DFT results

A two-dimensional crystal of SnS was studied in MS2, where its theoretical band gap equals 1.67 eV.
Within DFT-LDA, TaNbSi2C4 in P3m1 (P3m1 order with 40% unlike pairs) is found to have a theoretical band gap of 0.00 eV.
VNiCu in Imm2 was studied in WC, where its theoretical band gap equals 0.00 eV.
Within DFT (PBEsol), a sheet of W2Se3O is found to have a theoretical band gap of 1.35 eV.
ZrPbS in P4/nmm (-1.5% biaxial strain in the (001) plane) was studied in r²SCAN+rVV10, where its theoretical band gap equals 0.00 eV.
A two-dimensional crystal of SnGeTe2 was studied in PBE0@PBE, where its theoretical band gap equals 1.49 eV.
Within PW91, Ag5NiSn2 in No. 25 is found to have a theoretical band gap of 0.00 eV.
Within PBE0@PBE, InGaAl4N6 in No. 156 (under an applied pressure of 2.5 GPa) is found to have a theoretical band gap of 3.32 eV.
Within WC, CdMnS2 in No. 8 is found to have a theoretical band gap of 0.35 eV. As measured, Mn0.5Cd0.5S (alloy) has an optical gap of 2.24 eV (powder, direct-gap plot, (αhν)^2, diffuse reflectance Tauc plot).
Within PBEsol+D3(BJ), Mg2Zn2S3Se in No. 156 is found to have a theoretical band gap of 1.79 eV.
willemite-II Si3N4 in No. 220 (+3% biaxial strain in (111), no Poisson relaxation) was studied in PBE0@PBE, where its theoretical band gap equals 5.71 eV. In the lab, unstrained Si3N4 (amorphous) shows a band gap of 5.0 eV (stoichiometric).
2H-CuInO2 in P63/mmc was studied in DFT (PBE), where its theoretical band gap equals 0.27 eV.
ZnTe in No. 186 (initial symmetry P63mc, configuration 1) was studied in AM05, where its theoretical band gap equals 1.47 eV. Experiment gives ZnTe (zincblende, F-43m) a band gap of 2.3 eV.
Within LAK, BaSrZr2O6 in No. 25 (+1.5% biaxial strain in (001), no Poisson relaxation) is found to have a theoretical band gap of 3.81 eV.
Within HSE06@PBE, rock-salt KCl in Fm-3m is found to have a theoretical band gap of 6.33 eV. As measured, it has a band gap of 8.5 eV (NaCl structure, approximate value).
In2GaAlO6 in No. 187 (+3% [11-20] uniaxial strain) was studied in HSE06+D3(BJ)-ATM, where its theoretical band gap equals 3.67 eV.
Within LAK, CoPdCu in P-3m1 is found to have a theoretical band gap of 0.00 eV.
Within DFT-LDA, FeCo2Ni in No. 12 (+1.5% [010] uniaxial strain) is found to have a theoretical band gap of 0.00 eV.
Within PBE0@PBE, CaAg2GeO4 in I-42m is found to have a theoretical band gap of 2.70 eV.
ZrCl3 in P63/mcm (+1% biaxial strain in the (11-20) plane) was studied in PBE+D3(BJ), where its theoretical band gap equals 0.00 eV.
Hf2ZrS6 in No. 12 ((001) in-plane biaxial strain of +3%) was studied in PBE+D3(BJ), where its theoretical band gap equals 0.90 eV.
Pd2CuSn in Pmm2 was studied in DFT (PBEsol), where its theoretical band gap equals 0.00 eV.
Within HSE06 hybrid DFT, CdCoF4 in No. 65 is found to have a theoretical band gap of 3.63 eV.
Within MS2, InGa5P3As3 in No. 6 (ε = +3% along [001], all other strain components zero) is found to have a theoretical band gap of 0.80 eV.